First-principles data

Q: What does GAM give for tetragonal Hf2AgAuCu8 in #115?
A: The theoretical bandgap energy is 0.00 eV.

Task: estimate the r2SCAN result for tetragonal CaNi4Sb2 in #140.
Answer: theoretical bandgap energy 0.00 eV

Task: estimate the HSE06 result for a (100) film of BaAg2GaGe (about 9 Å thick (on the ordered crystal's own axes), with Cu for the outermost Ag).
Answer: theoretical bandgap energy 0.00 eV

Task: estimate the HSE06+D3(BJ) result for monoclinic Sb2SSeI2 in #6.
Answer: theoretical bandgap energy 1.39 eV

Q: What does r2SCAN-L give for tetragonal Ta3MnRu2 in #123?
A: The theoretical bandgap energy is 0.00 eV.

Q: What does HSE06 give for the (100) surface of Al2BP2As in I-4m2 (5.5 Å film)?
A: The theoretical bandgap energy is 0.00 eV.

Q: What does vdW-DF-cx give for tetragonal HfTe4 in #124?
A: The theoretical bandgap energy is 0.00 eV.

Q: What does r2SCAN-L give for orthorhombic LaBi2Sb2 in #63?
A: The theoretical bandgap energy is 0.00 eV.

Task: estimate the HISS result for the (010) surface of InGa3N3As in Cm (5.2 Å film).
Answer: theoretical bandgap energy 1.78 eV

Q: What does sX-LDA give for tetragonal KYTe4 in #125?
A: The theoretical bandgap energy is 0.41 eV.

Task: estimate the LDA result for orthorhombic SrAuP in #36 (remark: doubtful: the gap is so narrow that the bands may be crossed or inverted).
Answer: theoretical bandgap energy 0.07 eV

Task: estimate the r2SCAN result for the (010) surface of ScWO4 in Cmmm (3.5 Å film).
Answer: theoretical bandgap energy 0.00 eV